We ran r2SCAN+D3(BJ) on trigonal LiI (P-3m1) (+1% uniaxial strain along [1-100]) and found that its strain energy per atom is 0.117 meV atom⁻¹ and its uniaxial stress (tension positive) is 0.122 GPa.
We ran DFT-HSE06 on hexagonal TlCoCl3 (P63/mmc) and found that its magnetization M is 0.6 Bohr magnetons per atom.
We ran GFN1-xTB (tight binding) on tetragonal ordered InAs0.5P0.25Sb0.25 (I-4) (+2% biaxial strain in the (001) plane, other dimensions held) and found that its strain energy per atom is 8.043 meV atom⁻¹ and its average in-plane stress (σ_xx + σ_yy)/2 (tensile > 0) is 2.110 GPa.
When monoclinic MgZnPbSnTe4 (P2/m) is calculated with DFT-PBEsol, the mean atomic volume is 28 Å3/atom.
When monoclinic ordered CuZn0.5Cd0.5VO4 (C2/m) (+4.5% biaxial strain in the (001) plane) is calculated with DFT-r2SCAN, the a-axis lattice constant is 9.185 angstrom, the cell parameter along the b axis is 6.065 angstrom, the lattice parameter c is 6.143 angstrom, the D_calc is 5.190 g cm⁻³, the average nearest-neighbour interatomic distance is 1.834 angstrom and the minimum first-shell distance around Zn is 2.151 angstrom.
When hexagonal CoPd5 (P-62m) is calculated with DFT-r2SCAN (remark: doubtful: the run may have ended in a false, metastable or unconverged electronic or spin state), the DOS within ~0.2 eV of E_F is 1.052 states/eV per atom, the near-E_F spin polarization is -71.45 % and the largest atomic spin magnetic moment is 2.423 Bohr magnetons.
When monoclinic ordered In0.5Ga0.5Sb (Cm) is calculated with DFT-PBEsol, the isotropic shear modulus μ (Hill approximation) is 24.44 GPa, the Young's modulus E in the Hill approximation is 62.35 GPa, the highest phonon frequency at q = 0 for the cell used in the calculation is 212.7 1/cm, the VRH Poisson's ratio is 0.275, the Vickers hardness H_V from an empirical formula is 3.691 GPa and the longitudinal sound velocity v_l (polycrystalline) is 3.736 km/s.
When trigonal FrCu3S2 (P-3m1) is calculated with TM, the formation enthalpy is -0.4 eV atom⁻¹.
When rhombohedral Y3C (R-3c) (on the lattice of Y3O) is calculated with r2SCAN+SOC, the DOS within ~0.2 eV of E_F is 1.270 states/eV per atom.
When Ba6SnS8 (Fm-3m) is calculated with DFT-HSE06, the m_e* is 0.42 m₀.
When NbMo7 (Cmmm) is calculated with DFT-r2SCAN, the bulk resistivity at room temperature is 5 μΩ·cm.
When triclinic Cd4Hg2S4TeSe (P1) is calculated with DFT-HSE06, the mean atomic volume is 28 Å3/atom.
When Mg2Cl3Br (Pmm2) is calculated with MGGAC, the m_e* is 0.42 m₀.
When monoclinic Rb2TlGaSe6 (Cm) is calculated with DFT-PBEsol, the formation enthalpy is -0.5 eV atom⁻¹.
When RbScSnBr6 (P312) is calculated with DFT-HSE06, the computed band gap is 3.7 eV.
When monoclinic ordered Ba1.5Sr0.5AuO2I (Cm) is calculated with DFT-PBEsol, the frequency of the lowest Γ-point optical mode (negative values denote imaginary frequencies) is 40.44 1/cm, the average high-frequency dielectric constant is 4.241 and the directionally averaged long-wavelength refractive index is 2.059.